- RbRuF$_6$, (11$\bar{2}$0) surface slab, ca. 8 Å thick, outermost fluorine exchanged for bromine: r2SCAN meta-GGA net moment 0.38 μB per atom